LAK on r²SCAN geometries predicts that an O atom (bonded to 2 Ga and 2 Zn; to 3 Ga without the defect; 2.67 Å from the defect) at interstitial H (charge -1; as H on metal; nearest metals Zn at 1.7 Å, Ga at 1.7 Å, Ga at 3.2 Å, Ga at 3.3 Å and Ga at 3.4 Å) in amorphous gallium zinc oxide with an atomic Ga:Zn ratio of 2:1 (remark: such values missed their lab check; a learned potential made the glass; usually not the lowest form at this charge; includes a lasting rearrangement of the glass) has a C_Q (e²qQ/h) of ¹⁷O of 3.80 MHz.

HSE06 on r²SCAN geometries predicts that an O atom (bonded to 1 Ga and 3 Zn at 1.88 to 2.04 Å) in amorphous gallium zinc oxide with an atomic Ga:Zn ratio of 1:2 (defect-free, quenched sample 4) (remark: such values missed their lab check; a learned potential made the glass) has a C_Q (e²qQ/h) of ¹⁷O of -3.55 MHz.

LAK on r²SCAN geometries gives an O atom (neighbours In at 2.06 Å (which has 6 O), In at 2.11 Å (6 O), In at 2.13 Å (6 O); 3.42 Å from the defect) at an O vacancy with one H 2.3 Å away (charge -1; as H on metal; the missing O was bonded to 3 In; the metals nearest to the vacant site are In at 1.3 Å, In at 2.0 Å, In at 2.5 Å, In at 3.7 Å and In at 3.8 Å) in amorphous indium gallium oxide with an atomic In:Ga ratio of 3:1 (remark: such values missed their lab check; a learned potential made the glass; the structure isn't a minimum in HSE06; it may ionize in a larger cell; metals trap two of the electrons, and in HSE06 such forms are almost never as stable as charge +1) a C_Q (e²qQ/h) of ¹⁷O of -3.02 MHz and an EFG tensor asymmetry of 0.41.

r²SCAN gives an O atom (bonded to 3 Ga at 1.83 to 1.94 Å) in amorphous gallium zinc oxide with an atomic Ga:Zn ratio of 5:1 (defect-free, quenched sample 5) (remark: such values missed their lab check; a learned potential made the glass) a C_Q (e²qQ/h) of ¹⁷O of 5.03 MHz and an EFG tensor asymmetry of 0.35.

LAK on r²SCAN geometries gives an O atom (bonded to 3 Ga; 3.19 Å from the defect) at an O vacancy with one H 2.3 Å away (charge -1; as H on metal; the missing O was bonded to 3 Ga; the metals nearest to the vacant site are Ga at 1.0 Å, Ga at 1.7 Å, Ga at 3.0 Å, Ga at 3.5 Å and Ga at 3.6 Å) in glassy Ga2O3 (remark: such values missed their lab check; a learned potential made the glass; metals trap two of the electrons; includes a lasting rearrangement of the glass) a C_Q (e²qQ/h) of ¹⁷O of 5.59 MHz.

HSE06 on r²SCAN geometries predicts that an O atom (bonded to 2 In and 1 Ga; 3.21 Å from the defect) at an O vacancy holding one H (charge -1; as H on metal; the missing O was bonded to 1 In and 2 Ga; nearest metals Ga at 1.7 Å, Ga at 1.9 Å, In at 1.9 Å, In at 3.2 Å and In at 3.3 Å) in amorphous indium gallium oxide with an atomic In:Ga ratio of 2:1 (remark: such values missed their lab check; a learned potential made the glass; it may ionize in a larger cell; metals trap two of the electrons, and in HSE06 such forms are almost never as stable as charge +1) has a C_Q (e²qQ/h) of ¹⁷O of 5.21 MHz.

LAK on r²SCAN geometries gives an O atom (bonded to 3 In and 1 Ga; 3.20 Å from the defect) at an O vacancy holding one H (charge -1; as H on metal; the missing O was bonded to 2 In and 1 Ga; nearest metals Ga at 1.9 Å, In at 2.3 Å, In at 2.5 Å, In at 3.6 Å and Ga at 3.7 Å) in amorphous indium gallium oxide with an atomic In:Ga ratio of 1:1 (remark: such values missed their lab check; a learned potential made the glass; it may ionize in a larger cell; metals trap two of the electrons, and in HSE06 such forms are almost never as stable as charge +1) a C_Q (e²qQ/h) of ¹⁷O of 1.21 MHz.

r²SCAN gives an O atom (bonded to 2 Ga and 1 Zn; 2.73 Å from the defect) at an O vacancy (charge 0; the missing O was bonded to 1 In and 2 Ga; nearest metals Ga at 1.7 Å, Ga at 1.8 Å, In at 2.6 Å, In at 3.2 Å and Zn at 3.5 Å) in amorphous In-Ga-Zn-O (In:Ga:Zn = 2:3:1) (remark: such values missed their lab check; a learned potential made the glass) a C_Q (e²qQ/h) of ¹⁷O of 5.38 MHz and an EFG tensor asymmetry of 0.41.

HSE06 on r²SCAN geometries predicts that an O atom (bonded to 3 Ga; 2.70 Å from the defect) at an O vacancy holding one H (charge +1; as H on metal; the missing O was bonded to 3 Ga; nearest metals Ga at 1.8 Å, Ga at 1.9 Å, Ga at 2.2 Å, Ga at 3.6 Å and Ga at 3.8 Å) in amorphous indium gallium oxide with an atomic In:Ga ratio of 1:5 (remark: such values missed their lab check; a learned potential made the glass) has a C_Q (e²qQ/h) of ¹⁷O of 6.10 MHz.

r²SCAN predicts that an O atom (bonded to 4 In at 2.10 to 2.26 Å) in amorphous In-Ga-Zn-O (In:Ga:Zn = 3:1:1) (defect-free, quenched sample 6) (remark: such values missed their lab check; a learned potential made the glass) has a C_Q (e²qQ/h) of ¹⁷O of 1.97 MHz and an EFG tensor asymmetry of 0.30.

LAK on r²SCAN geometries predicts that an O atom (bonded to 1 In, 1 Ga and 2 Zn; 2.64 Å from the defect) at an O vacancy holding one H (charge -1; as H on metal; the missing O was bonded to 3 In and 1 Zn; nearest metals In at 2.0 Å, Zn at 2.4 Å, In at 2.4 Å, In at 2.5 Å and Zn at 2.9 Å) in amorphous In-Ga-Zn-O (In:Ga:Zn = 2:1:3) (remark: such values missed their lab check; a learned potential made the glass; metals trap two of the electrons, and in HSE06 such forms are almost never as stable as charge +1; includes a lasting rearrangement of the glass) has a C_Q (e²qQ/h) of ¹⁷O of 1.51 MHz.

LAK on r²SCAN geometries predicts that an O atom (bonded to 1 In, 1 Ga and 1 Zn; 3.62 Å from the defect) at an O vacancy (charge 0; the missing O was bonded to 1 In, 1 Ga and 1 Zn; nearest metals Ga at 1.5 Å, In at 1.8 Å, Zn at 2.5 Å, Ga at 3.3 Å and Ga at 3.5 Å) in amorphous In-Ga-Zn-O (In:Ga:Zn = 1:4:1) (remark: such values missed their lab check; a learned potential made the glass) has a C_Q (e²qQ/h) of ¹⁷O of -4.24 MHz.